| crystal | space group | system | theory | remark | work function [eV] |
|---|---|---|---|---|---|
| orthorhombic LaPdIn2(001) surface | Cmcm | 7.5 Å film | mBEEF | - | 3.9 |
| hexagonal RuPt(11-20) surface | P-6m2 | 6.9 Å film | rMS-RPBEl | - | 4.8 |
| NbW2MoS8 | Pm | sheet, 1 layer | rVV10 | - | 5.9 |
| rhombohedral Fe6Co(0001) surface | R-3m | 5.7 Å film | BEEF-vdW | - | 4.2 |
| Ti3Ni3GeSi2 | - | (10-10)-oriented film, about 10 Å thick (on the ordered crystal's own axes), with Pb for the outermost Si | HISS | - | 3.9 |
| tetragonal La4Cu2O(100) surface | I4/mmm | 12.3 Å film | HSE06 | - | 2.4 |
| tetragonal Zr4NbPd3(110) surface | P4/mmm | 4.8 Å film | r2SCAN+D3(BJ) | - | 3.8 |
| IrZn2Ge | P63/mmc | (0001) surface, 8.2 Å film | HISS | - | 3.9 |
| IrNiSi | F-43m | (110) surface, 11.5 Å film | r2SCAN+rVV10 | - | 5.1 |
| TaWS3Te | - | Sb substituting for Te in a sheet, 1 in 6 | HSE06 | doubtful | 5.9 |
| tetragonal In4SbTe3(100) surface | I4/mmm | 15.3 Å film | LDA | - | 4.5 |
| monoclinic NbFeSe2 | P2_1/c | freestanding sheet, 1 layer | HSE06+D3(BJ) | - | 4.8 |